First-principles data

Calculations on a C atom (bonded to 3 H and Si; one of 3 alike) of intact adsorbed SiHMe3 on fluorinated monoclinic HfO2(-111), with 18.3 F per nm² (coverage 0.76 per nm²) with PBEsol ΔSCF on r²SCAN+rVV10 geometries (remark: not checked against measurements; the surface is metastable, as it has a lower form; a bond of the surface opens) yield a core-level C 1s binding-energy shift (relative to C bonded to 3 H and Si in gaseous SiHMe3) of -0.16 eV.
Calculations on the formation of MoH(CH2CHCHCH2)2(SiHCl2) from Mo(CH2CHCHCH2)2 and SiH2Cl2 by gas-phase oxidative addition with collision theory for hard spheres 5 Å across (remark: not checked against measurements; no saddle was found, and the real rate may be far lower; one step's saddle wasn't found in DFT; needs a change of spin, so may be far slower; may be far slower at low pressure) yield a log₁₀ k_∞ at 100 °C (upper limit, triplet PES, k_∞ in cm³ molec⁻¹ s⁻¹) of -9.6, a log₁₀ k_∞ at 200 °C (upper limit, triplet PES, k_∞ in cm³ molec⁻¹ s⁻¹) of -9.5, a log₁₀ k_∞ at 300 °C (upper limit, triplet PES, k_∞ in cm³ molec⁻¹ s⁻¹) of -9.5 and a log₁₀ k_∞ at 400 °C (upper limit, triplet PES, k_∞ in cm³ molec⁻¹ s⁻¹) of -9.4.
With r²SCAN with semicore states, we obtain for an O atom (bonded to 3 In and 1 Zn at 1.96 to 2.45 Å) in amorphous In-Ga-Zn oxide (In:Ga:Zn = 2:1:2) (defect-free, quenched sample 7) (remark: such values missed their lab check; a learned potential made the glass; the sign means little, as η is near 1) a ¹⁷O quadrupole coupling constant (C_Q) of -1.85 MHz.
With rev-vdW-DF2, we obtain for CHCHCH adsorbed on Ir(100) a d_min(C–Ir), adsorbate C to surface Ir of 2.05 Å, a C-H bond length of the adsorbed species of 1.10 Å and a length of the C–C bond in the adsorbed state of 1.44 Å.